DFT results

Task: estimate the r2SCAN result for a Zr_Al center in zinc blende aluminum monophosphide (charge state +1).
Answer: Zr–P distance to the 4 nearest P neighbors 2.51 angstrom and k_stretch(Zr–P) for the 4 nearest P atoms 8.9 eV/Å²

Task: estimate the r2SCAN result for a Zr_B center in cubic boron monophosphide (q = +1, Zr displaced from the lattice site after relaxation).
Answer: length of each of the 3 shortest Zr–P contacts, counting neighbors of Zr and of its unrelaxed position 2.33 angstrom, Zr–P bond-stretching force constant k (3 closest P among the neighbours of Zr and of its original site) 17.3 eV/Å², length of each of the 3 shortest Zr–B contacts, counting neighbors of Zr and of its unrelaxed position 2.60 angstrom, Zr–B bond-stretching force constant k (3 closest B among the neighbours of Zr and of its original site) 2.6 eV/Å², distance r(Zr–P) to the 4th nearest P (counting atoms neighbouring Zr or its site before relaxation) 2.73 angstrom and stretching constant k(Zr–P) for the 4th nearest P among atoms neighboring Zr or its starting site 4.7 eV/Å²